First-principles data

ωB97M-V//ωB97X-D3(BJ) gives the gas-phase ligand exchange Si(CH3)3(N(CH3)2) + AlH3 → SiH(CH3)3 + AlH2(N(CH3)2) a Eckart tunneling factor at the highest transition state (100 °C) of 1, a Eckart tunneling factor at the highest transition state (200 °C) of 1, a Eckart tunneling factor at the highest transition state (300 °C) of 1 and a Eckart tunneling factor at the highest transition state (400 °C) of 1.
RPBE//rev-vdW-DF2 predicts that the reaction Ti(HN(CH3)2)(N(CH3)2)(NH)* → Ti(N(CH3)2)(NH)* + HN(CH3)2* on N/Ti-terminated TiN(100) has an activation barrier from the adsorbed reactant of 0.71 eV.
harmonic transition-state theory on RPBE//rev-vdW-DF2 predicts that the reaction Mo((CH3)3CN)2(C2H5)Cl* + H* → Mo((CH3)3CN)2Cl* + C2H6* on Mo(110) (remark: the barrier may be far too high, as the path may not begin at the reactant's lowest pose) has a log10 of the backward rate constant in s⁻¹ (300 °C, per site at unit coverages) of -1.6.
CCSD(T)//ωB97X-D3(BJ) predicts that the gas-phase dissociative ionization e⁻ + MoCl2Br3 → MoClBr3⁺ + Cl + 2 e⁻ (remark: not checked against measurements; some of this molecule's thresholds have a large triples correction) has a thermochemical threshold energy at 0 K of 10.32 eV.
harmonic transition-state theory on r2SCAN+rVV10//rev-vdW-DF2 gives the reaction Ir(acac)3* + O* → Ir(acac)2* + CH3C(O)2CHC(CH3)O* on Ir(211) (acac: acetylacetonate) (remark: the same calculation in rev-vdW-DF2 missed its lab check on barriers; the path may rise further; only an estimate, as no saddle converged; further bonds break past the saddle) a log10 of the forward rate constant in s⁻¹ (200 °C, per site at unit coverages) of -12.1, a log10 of the forward rate constant in s⁻¹ (300 °C, per site at unit coverages) of -7.8, a log10 of the forward rate constant in s⁻¹ (400 °C, per site at unit coverages) of -4.8 and a log10 of the backward rate constant in s⁻¹ (300 °C, per site at unit coverages) of -29.4.
HISS gives nitrogen substituting for oxygen in amorphous indium zinc oxide with In:Zn = 1:2 (O site originally coordinated by three Zn (1.92, 1.99, 2.06 Å) and one In (2.28 Å), EF at the CBM, referenced to ½N2 and ½O2) (remark: a learned potential made the glass; not checked against measurements, and a related check on crystals missed; a single hole may be bound too weakly; one site in one model) a formation energy (charge 0) of 4.48 eV.
HSE06 on r2SCAN geometries predicts that an O atom (bonded to 3 Ga; 3.68 Å from the defect) at an O vacancy holding one H (charge -1; as H on metal; the missing O was bonded to 2 Ga and 1 Zn; nearest metals Zn at 1.2 Å, Ga at 1.8 Å, Ga at 2.2 Å, Zn at 3.1 Å and Zn at 3.6 Å) in amorphous In-Ga-Zn oxide (In:Ga:Zn = 1:3:2) (remark: such values missed their lab check; a learned potential made the glass; metals trap two of the electrons, and in HSE06 such forms are almost never as stable as charge +1; includes a lasting rearrangement of the glass) has a quadrupole coupling C_Q of ¹⁷O of 5.42 MHz.
optB88-vdW//rev-vdW-DF2 predicts that the surface reaction HCOOH(ads) → CHOH(ads) + O(ads) on Ru(0001) precovered with 1.9 ethylcyclopentadienyl groups per nm² (A = 1.59 nm²) (remark: the same calculation in rev-vdW-DF2 missed its lab check on clean surfaces' barriers; any barrier to entering the layer is left out) has an energy of the transition state relative to the gas-phase reactant of -0.07 eV.
HSE06 on r2SCAN geometries predicts that an O atom (bonded to 1 Ga and 3 Zn at 1.91 to 2.05 Å) in non-crystalline In–Ga–Zn oxide with [In]:[Ga]:[Zn] = 2:1:2 (defect-free, melt-quenched sample 2) (remark: such values missed their lab check; a learned potential made the glass) has a quadrupole coupling C_Q of ¹⁷O of -1.40 MHz.
PBEsol gives migration of the Mg_Rh–V_Rh pair in face-centered cubic Rh (path: the lowest for long-range travel) a migration barrier of 2.05 eV.
DD-r2SCAN + one-dimensional multiphonon theory with HSE06 coupling predicts that iron at an interstitial site in 4H-SiC (P63mc) (spin magnetic moments of 3 and 2 μB in charge states +1 and 0, respectively, metastable in charge state 0) (remark: other routes probably dominate; depends on where the coupling is taken; such values missed their lab check badly, and real capture can be far faster) has a direct multiphonon capture cross-section at 300 K (electron capture at charge +1) of 2.8e-20 cm².
r2SCAN ΔSCF on r2SCAN+rVV10 geometries predicts that a Si atom (in Cl2Si; bonded to 2 Cl, and to 4 W of the surface) of reacted Si2Cl6 (split into ClSi (on W), Cl2Si (on W) and 3 × Cl (on W)) on uncovered (110) face of tungsten (coverage 0.88 × 10¹⁴ cm⁻²) (remark: not checked against measurements; other products may be lower) has a core-level Si 2p3/2 binding-energy shift (relative to Si bonded to 3 Cl and Si in gaseous Si2Cl6, after adding the adsorbate-free surface's work function) of -4.11 eV, an initial-state part of the Si 2p3/2 shift (relative to Si bonded to 3 Cl and Si in gaseous Si2Cl6, after adding the adsorbate-free surface's work function) of -1.18 eV and a final-state (screening) part of the Si 2p3/2 shift (relative to Si bonded to 3 Cl and Si in gaseous Si2Cl6, after adding the adsorbate-free surface's work function) of -2.93 eV.
transition-state theory on HSE06-D3(BJ)//r2SCAN+rVV10 gives the reaction N-H* + Ru(PhEt)(Et-chd) → N-Ru(Et-chd)(PhEt·H)* (Ru(PhEt)(Et-chd) = (1-ethyl-1,4-cyclohexadiene)(ethylbenzene)ruthenium) at a full inhibitor layer of butanal (bound by butanal → C4H8O*; 0.9 per nm²) on a-Si3N4 with 4.3 NH2/nm² and 4.3 NH/nm² (supercell area 1.16 nm², p_gas = 10 Pa) (remark: not checked against measurements; an unconfirmed saddle; its edge-sharing tetrahedra may be unusually reactive; one patch of a glass that a learned potential made; the product can fall back, so it assumes a further step that takes 1 s; the slab has a lower form; with estimated vibrations) a log10 of the net rate per site in s⁻¹, ignoring competing reactions (150 °C) of -17.2, a log10 of the net rate per site in s⁻¹, ignoring competing reactions (250 °C) of -16.9 and a log10 of the net rate per site in s⁻¹, ignoring competing reactions (350 °C) of -16.7.
PBEsol ΔSCF on r2SCAN+rVV10 geometries predicts that a C atom (bonded to 3 H and O) of intact adsorbed SiMe3(OMe) on bare Cu(111) (coverage 1.14 per nm²) (remark: not checked against measurements) has a core-level C 1s binding-energy shift (relative to C bonded to 3 H and O in gaseous SiMe3(OMe), after adding the adsorbate-free surface's work function) of -1.15 eV.
r2SCAN+rVV10 predicts that a C atom (bonded to H, 2 C and Mg; C-C 1.42 Å, C-Mg 2.32 Å; one of 4 alike) of gaseous bis(ethylcyclopentadienyl)magnesium (Mg(EtCp)2) (one molecule in free space) has a bond length C-H of 1.08 Å.
r2SCAN gives an In atom (bonded to 6 O; 2.70 Å from the defect) at interstitial H (charge -1; as a hydroxyl; nearest metals Zn at 2.6 Å, Zn at 2.7 Å, In at 2.7 Å, In at 2.9 Å and Zn at 3.4 Å) in amorphous InGaZnO4 (remark: not checked against measurements; a learned potential made the glass; it may ionize in a larger cell; metals trap two of the electrons, and in HSE06 such forms are almost never as stable as charge +1; without the cell's charged background, about 0.2 eV higher per unit of positive charge; with the core hole its sign may differ) an initial-state In 1s binding-energy shift (relative to its element's mean in the defect-free film) of -0.04 eV and an initial-state In 1s binding-energy shift (relative to the same atom without the defect) of 0.00 eV.
rev-vdW-DF2 gives subsurface Si interstitial in Ta(110) (1.6 Si/nm², most stable site at a depth of 2.15–4.3 Å) (remark: metastable, as a structure with a displaced host atom lies over 1 eV lower) a largest displacement of a host atom of 0.83 Å and a strain energy of the host lattice of 3.36 eV.
PBEsol ΔSCF on r2SCAN+rVV10 geometries gives an N atom (in C4H11NSi; bonded to 2 C and Si; accepting an H bond from O) of the adsorbed product of the step O-SiMe2(NMe2)* + H → O-SiMe(NMe2)(CH2)* + H2 (earlier: SiMe2(NMe2)2 binds at O-H and loses NMe2 as HNMe2) on α-cristobalite SiO2(101) with 4.9 single silanols per nm² (coverage 0.61 per nm²) (remark: not checked against measurements; the product may have lower forms) a core-level N 1s binding-energy shift (relative to N bonded to 2 C and Si in gaseous SiMe2(NMe2)2) of 0.90 eV.
r2SCAN-D4//PBE0-D3(BJ) predicts that the gas-phase reaction BH2(iPr) → BH3 + propene (remark: the same calculation in ωB97M-V missed its lab check; the saddle lies below the separated products) has an activation enthalpy at 298 K (one step) of 59.1 kJ/mol.
rev-vdW-DF2//r2SCAN+rVV10 predicts that the reaction Ge-H* + SiH4 → Ge-SiH3* + H2 on Ge(100)-2×1:H, with a single H on every dimer atom (supercell area of 1.28 nm²) (remark: not checked against measurements; other bonds change too) has a reaction energy (from the separated reactants to the adsorbed products) of -0.36 eV, a reaction energy (from the separated reactants to the separated products) of -0.33 eV and a desorption energy of the gaseous product of 0.03 eV.
PBEsol gives magnesium at an interstitial site in diamond (C) (in the energetically most favorable arrangement on its migration route) (remark: the same calculation in r2SCAN missed its lab check) an isotropic principal value of the elastic dipole (positive if it expands the crystal) (charge +2, Fermi level at the valence band top) of 40.4 eV.
ωB97M-V/SMD//B3LYP-D4 predicts that the third intermediate in the aqueous cleavage of the Si-N bond of Si(NH2)3-N(CH3)2 (a cluster model of SiCN) by water (helped by H3PO4) (3 further explicit waters, etchant at 1 mol/L, associative path; at this point: adduct) has a Si-N Wiberg bond order (bond to the leaving group) of 0.43, an intrinsic atomic orbital charge on the central Si of 1.71 e and an intrinsic atomic orbital charge on the leaving N of -0.47 e.
ωB97X-D3(BJ) predicts that gaseous RhCp(CO)(PH3)⁺ (doublet, cation of: carbonyl(cyclopentadienyl)(phosphine)rhodium) has a zero-point energy of 3.325 eV.
ωB97X-D3(BJ) gives gaseous InH2F⁺ (doublet, rearranged, cation of: fluorodihydridoindium) a highest Hirshfeld spin population on one H atom of 0.34 and a Hirshfeld spin population on the F atom of 0.01.